Simulation summary

N₂NaTa (R-3m) | SCAN | electron effective mass m* 0.61 m_e
w-BN (P63mc) | AM05 | electron effective mass m* 0.41 m_e